crystal	system	theory	remark	result
AlH2Cl* → AlHCl* + H* on Al/Rh-terminated RhAl(110)	-	rev-vdW-DF2	this method missed its lab check; an earlier saddle may be higher	activation barrier relative to the adsorbed reactant 0.01 eV; Ea,app (from the gas-phase reactant) -3.12 eV
the reaction iPr-amd* → CH3CH(CH2)NC(CH3)NCH(CH3)CH3* + H* on Al-terminated θ-CuAl2(001)	iPr-amd: N,N'-diisopropylacetamidinate	RPBE//rev-vdW-DF2	-	activation barrier relative to the adsorbed reactant 1.53 eV
CO2* dissociation to CO* + O* at the (111) surface of rhodium	-	optB88-vdW//rev-vdW-DF2	the same calculation in rev-vdW-DF2 missed its lab check	activation barrier relative to the adsorbed reactant 0.53 eV; Ea,app (from the gas-phase reactant) 0.30 eV
the reaction Ir(CH2CHCH2)(CO)3* → Ir(CH2CCH2)(CO)3* + H* on Ir(111)	-	rev-vdW-DF2	this method missed its lab check; a bond is so stretched that an adsorbate may be little more than its pieces; a ligand is bound by another atom than usual; the barrier may be far too high, as the path may not begin at the reactant's lowest pose; it probably has a faster way to split	activation barrier relative to the adsorbed reactant 0.44 eV
CH3* + SiH2* formation from SiH2CH3* on the (210) plane of TiSi with a terminating Si layer (unit cell edges b < c < a)	-	r²SCAN+rVV10//rev-vdW-DF2	the same calculation in rev-vdW-DF2 missed its lab check	activation barrier relative to the adsorbed reactant 1.44 eV
*CH3 → *CH2 + *H on t-WSi2(112) (tetragonal phase, Si-terminated)	-	RPBE//rev-vdW-DF2	the surface itself rearranges	activation barrier relative to the adsorbed reactant 1.78 eV
CH2CH2I* dissociation to CH2ICH* + H* at the (110) surface of tungsten	-	r²SCAN+rVV10//rev-vdW-DF2	the same calculation in rev-vdW-DF2 missed its lab check; the path may rise further; only an estimate, as no saddle converged	activation barrier relative to the adsorbed reactant 0.24 eV
fragmentation of adsorbed SiCl2CH2CHCH2 into CH2CHCH2 and SiCl2 adspecies on Si-terminated CoSi2(111)	-	rev-vdW-DF2	this method missed its lab check	activation barrier relative to the adsorbed reactant 0.61 eV
reaction Ru(acac)(CO)2* → Ru(acac)(CO)* + CO* on Ru/Si-terminated CsCl-type RuSi(110)	acac: acetylacetonate	r²SCAN+rVV10//rev-vdW-DF2	the same calculation in rev-vdW-DF2 missed its lab check	activation barrier relative to the adsorbed reactant 0.65 eV
PF2* → PF* + F* on Al/Co-terminated CoAl(110)	-	RPBE//rev-vdW-DF2	-	activation barrier relative to the adsorbed reactant 0.33 eV
reaction CH3Cl* → CH3* + Cl* on Si-terminated ZrSi2(021) (axes c < a < b)	-	r²SCAN+rVV10//rev-vdW-DF2	the same calculation in rev-vdW-DF2 missed its lab check	activation barrier relative to the adsorbed reactant 0.34 eV; Ea,app (from the gas-phase reactant) -0.14 eV
the reaction CCN* → CN* + C* on Si-terminated tetragonal MoSi2(112)	-	rev-vdW-DF2	this method missed its lab check	activation barrier relative to the adsorbed reactant 1.85 eV
COH* dissociation to CO* + H* at the (0001) surface of ruthenium	-	rev-vdW-DF2	this method missed its lab check	activation barrier relative to the adsorbed reactant 1.00 eV
the reaction Ir(acac)(CO)2* → Ir(CH3C(O)CHC(CH2)O)(CO)2* + H* on Al/Ir-terminated IrAl(110)	acac: acetylacetonate	r²SCAN+rVV10//rev-vdW-DF2	the same calculation in rev-vdW-DF2 missed its lab check	activation barrier relative to the adsorbed reactant 0.77 eV; Ea,app (from the gas-phase reactant) -2.37 eV
surface reaction Al(iPr-amd)(CH3)(ads) → Al(CH3)(ads) + iPr-amd(ads) on NiAl(110) (Al/Ni termination)	iPr-amd: N,N'-diisopropylacetamidinate	RPBE//rev-vdW-DF2	DFT didn't follow the whole path	activation barrier relative to the adsorbed reactant 1.07 eV
hydrogen loss from adsorbed HCO (HCO* → CO* + H*) on the Ni/Si-terminated NiSi(010) slab with bulk axes b < a < c	-	r²SCAN+rVV10//rev-vdW-DF2	the same calculation in rev-vdW-DF2 missed its lab check	activation barrier relative to the adsorbed reactant 1.23 eV
decomposition of adsorbed MoO(OH) to adsorbed MoO and adsorbed OH on the Mo(321) surface	-	optB88-vdW//rev-vdW-DF2	the same calculation in rev-vdW-DF2 missed its lab check	activation barrier relative to the adsorbed reactant 0.58 eV
elementary step BHN(C(CH3)(NCH3))(CH3)* → BN(C(CH3)(NCH3))(CH3)* + H* on the (0001) surface of cobalt	-	RPBE//rev-vdW-DF2	the top lies below the separated reactants or products	activation barrier relative to the adsorbed reactant -0.61 eV
CH3F* dissociation to CH3* + F* on Si-terminated RhSi(011), a MnP-type structure indexed with b < a < c	-	r²SCAN+rVV10//rev-vdW-DF2	the same calculation in rev-vdW-DF2 missed its lab check; a structure isn't fully relaxed	activation barrier relative to the adsorbed reactant 0.45 eV; Ea,app (from the gas-phase reactant) 0.09 eV
the reaction CCCC* → 2 C2* on Si-terminated C54-TiSi2(111)	-	optB88-vdW//rev-vdW-DF2	the same calculation in rev-vdW-DF2 missed its lab check; the surface itself rearranges	activation barrier relative to the adsorbed reactant 1.15 eV
dissociation of adsorbed SiCl3OC(CH3)(CHC(CH3)(O)) into adsorbed acetylacetonate (acac) and adsorbed SiCl3 on the Co/Si-terminated (100) surface of CoSi	acac: acetylacetonate	rev-vdW-DF2	this method missed its lab check; a lower, chelated state may have been missed; only an estimate, as no saddle converged	activation barrier relative to the adsorbed reactant 0.63 eV
elementary step BHOCH(CH2N(CH3)2)(CH3)* → BOCH(CH2N(CH3)2)(CH3)* + H* on the (111) surface of nickel	-	RPBE//rev-vdW-DF2	-	activation barrier relative to the adsorbed reactant 0.10 eV
the reaction Al(CH3)2Cl* → Al(CH3)2* + Cl* on Al-terminated RuAl(100)	-	r²SCAN+rVV10//rev-vdW-DF2	the same calculation in rev-vdW-DF2 missed its lab check; the top lies below the separated reactants or products	activation barrier relative to the adsorbed reactant 0.67 eV; Ea,app (from the gas-phase reactant) -1.28 eV
Cl loss from HfCl4* to give HfCl3* and Cl* on the Si-terminated (210) facet of HfSi (axis convention b < c < a)	-	r²SCAN+rVV10//rev-vdW-DF2	the same calculation in rev-vdW-DF2 missed its lab check	activation barrier relative to the adsorbed reactant 0.42 eV; Ea,app (from the gas-phase reactant) -2.45 eV